First-principles data

Calculations on Co on Ni's site near Ni on Si's site in NiSi2 in Fm-3m with r2SCAN meta-GGA (remark: the real crystal may never be dilute in its defects; probably only metastable against splitting into two defects) yield a distance from the Co defect atom to the nearest Ni site of the perfect lattice of 0.16 Å.